the reaction NHN* → N2* + H* on Ru(10-11) / harmonic transition-state theory on optB88-vdW//rev-vdW-DF2 (remark: the same calculation in rev-vdW-DF2 missed its lab check on barriers) / log10 of the forward rate constant in s⁻¹ (200 °C): 5.7 / log10 of the forward rate constant in s⁻¹ (300 °C): 7.0 / log10 of the forward rate constant in s⁻¹ (400 °C): 8.0 / log10 of the backward rate constant in s⁻¹ (300 °C, per site at unit coverages): 3.1
reaction Mo(CH2CHCH2)Cp(CO)2* + O* → Mo(CH2CCH2)Cp(CO)2* + OH* on Mo(111) / harmonic transition-state theory on RPBE//rev-vdW-DF2 / log10 of the forward rate constant in s⁻¹ (200 °C, per site at unit coverages): 5.8 / log10 of the forward rate constant in s⁻¹ (300 °C, per site at unit coverages): 7.1 / log10 of the forward rate constant in s⁻¹ (400 °C, per site at unit coverages): 8.0 / log10 of the backward rate constant in s⁻¹ (300 °C, per site at unit coverages): -3.2
dissociation of adsorbed NH3 into adsorbed NH2 and H on Mo/Si-terminated tetragonal MoSi2(110) / harmonic transition-state theory on optB88-vdW//rev-vdW-DF2 (remark: the same calculation in rev-vdW-DF2 missed its lab check on barriers) / log10 of the forward rate constant in s⁻¹ (200 °C): -1.9 / log10 of the forward rate constant in s⁻¹ (300 °C): 0.7 / log10 of the forward rate constant in s⁻¹ (400 °C): 2.5 / log10 of the backward rate constant in s⁻¹ (300 °C, per site at unit coverages): 0.7 / log10 of the reaction probability per collision from the gas (300 °C): -5.0
CFO* dissociation to CO* + F* at the (111) surface of rhodium / harmonic transition-state theory on rev-vdW-DF2 (remark: this method missed its lab check on barriers; the saddle is mainly another motion than the bond's breaking) / log10 of the forward rate constant in s⁻¹ (200 °C): 10.4 / log10 of the forward rate constant in s⁻¹ (300 °C): 10.9 / log10 of the forward rate constant in s⁻¹ (400 °C): 11.3 / log10 of the backward rate constant in s⁻¹ (300 °C, per site at unit coverages): 3.0
dissociation of adsorbed SiF2N(CH3)2 into adsorbed SiFN(CH3)2 and adsorbed F on the Ru/Si-terminated (110) surface of CsCl-type RuSi / harmonic transition-state theory on r²SCAN+rVV10//rev-vdW-DF2 (remark: the same calculation in rev-vdW-DF2 missed its lab check on barriers) / log10 of the forward rate constant in s⁻¹ (200 °C): 2.2 / log10 of the forward rate constant in s⁻¹ (300 °C): 4.3 / log10 of the forward rate constant in s⁻¹ (400 °C): 5.7 / log10 of the backward rate constant in s⁻¹ (300 °C, per site at unit coverages): 12.1
the reaction Hhfac* → hfac* + H* on Ir(111), Hhfac: hexafluoroacetylacetone (enol), hfac: hexafluoroacetylacetonate / harmonic transition-state theory on r²SCAN+rVV10//rev-vdW-DF2 (remark: the same calculation in rev-vdW-DF2 missed its lab check on barriers) / log10 of the forward rate constant in s⁻¹ (200 °C): 6.3 / log10 of the forward rate constant in s⁻¹ (300 °C): 7.6 / log10 of the forward rate constant in s⁻¹ (400 °C): 8.5 / log10 of the backward rate constant in s⁻¹ (300 °C, per site at unit coverages): 5.9 / log10 of the reaction probability per collision from the gas (300 °C): 0.0
elementary step AlH(CH3)2Br* + ScBr2* → Al(CH3)2Br* + ScHBr2* on Al/Sc-terminated Al3Sc(111) / harmonic transition-state theory on r²SCAN+rVV10//rev-vdW-DF2 (remark: the same calculation in rev-vdW-DF2 missed its lab check on barriers; the saddle is only one stage's, and another may be higher; the barrier may be too low, as DFT didn't follow the whole path; DFT didn't follow the whole path) / log10 of the forward rate constant in s⁻¹ (200 °C, per site at unit coverages): 13.0 / log10 of the forward rate constant in s⁻¹ (300 °C, per site at unit coverages): 13.1 / log10 of the forward rate constant in s⁻¹ (400 °C, per site at unit coverages): 13.0 / log10 of the backward rate constant in s⁻¹ (300 °C, per site at unit coverages): 11.8
reaction Ti(CH3)(Cp)* → Ti(Cp)* + CH3* on Si-terminated C49-TiSi2(021) (axes a < c < b) / harmonic transition-state theory on optB88-vdW//rev-vdW-DF2 (remark: the same calculation in rev-vdW-DF2 missed its lab check on barriers) / log10 of the forward rate constant in s⁻¹ (200 °C): 9.5 / log10 of the forward rate constant in s⁻¹ (300 °C): 10.1 / log10 of the forward rate constant in s⁻¹ (400 °C): 10.5 / log10 of the backward rate constant in s⁻¹ (300 °C, per site at unit coverages): -1.0